Simulation summary

We ran PBE+U on CrCo4SiO8 (space group C2) and found that its lattice constant a is 8.303 Å, its lattice constant b is 8.318 Å, its lattice constant c is 5.876 Å and its β of the conventional cell is 134.9 °. When TaW6Mo (space group P2/m) (+2% biaxial strain in the (001) plane) is calculated with DFT (PBEsol), the lattice constant a is 2.797 Å, the lattice constant b is 4.566 Å, the lattice constant c is 10.21 Å, the density is 17.63 g/cm³, the mean distance to the nearest neighbour is 2.692 Å and the shortest distance from Ta to its first shell of neighbours is 2.740 Å.